bixbyite-phase Y2O3(111) after hydroxylation, with 3.1 OH/nm² in bridging positions, surface Y atom (bonded to 5 O, and to O of the adsorbate; 1.2 Å below the adsorbate-free surface's top heavy atom) beside the adsorbed product of the step OH* + CF3COOH → O2CCF3* + H2O, adsorbed at a surface density of 0.52 × 10¹⁴ per cm² by HSE06 ΔSCF on r²SCAN+rVV10 geometries (remark: its lab check passed, but had no case like this; its calibration, in a metal, may not carry over; the product may have lower forms; less sure for a transition metal in a compound) → BE(Y 3d5/2) relative to E_vac of the surface prior to adsorption (single-line experimental calibration) 160.71 eV